Computed values

Hf2Ti3C5 [R-3m], W substituting for Ti (site 2 of 2), 16.7% W by PBEsol → density of states within about 0.4 eV of the Fermi level 0.209 states/eV per atom